Simulation summary

Formula  Symmetry  Method  Volume [Å³/atom]
ScLa2  C2/m  r2SCAN  34
ordered RaTe0.75Se0.25  Cmmm  r2SCAN+rVV10  45
Er2DyLi3Te6  C2/m  r2SCAN+rVV10  28
Ta2CaTl2O7  C2/m  r2SCAN+rVV10  15
Al3Ru4Ge  Pmmm  r2SCAN  13
Mg6YCa5  Immm  r2SCAN  31
SnIn2Y  I-4m2  r2SCAN  25
Cu2Ca2BaGe2  R-3m  r2SCAN  25
Ba2(CN2)F2  P-3m1  r2SCAN  20
Zn2Ca2I  P6_3/mmc  r2SCAN+rVV10  27
Zn3CuPd2Zr3  P-62m  r2SCAN  17
Ca2SeF2  I4/mmm  r2SCAN  17
Bi5VTi10  I422  r2SCAN  19
HgAu2Ba2H6  C2/m  r2SCAN  18
VMnF6  P-1  r2SCAN+U  13
V4Eu3LaO16  C222  r2SCAN  14
IrRh2K3Se6  C2/m  r2SCAN  23
GaRh2P  P2_1/c  r2SCAN  14
Cs2Pu3O14Te2  P-1  r2SCAN  19
Al3Pt2Y2  C2/m  r2SCAN  19
SrAgPdF6  P-31c  r2SCAN  15
La6Ge2SbSe3  C2/m  r2SCAN+rVV10  30
Mg2Li2NaSbO6  C2/m  r2SCAN  10
GaCa2N  Cmcm  r2SCAN  20
Na3Er2SbTe6  C2/m  r2SCAN+rVV10  31
calcium bromide chloride  P2_1/m  r2SCAN+rVV10  30
Cu2CsI2Br  P2_1/m  r2SCAN+rVV10  32
Ba4SbS2  Cmcm  r2SCAN+rVV10  38
Ga2Au3Ca2  C2/m  r2SCAN  21
Au5Cu2Pd2  P-1  r2SCAN  16
InSb2O4Cl  P4/mmm  r2SCAN  15
Mn5Sb  Cmmm  r2SCAN  16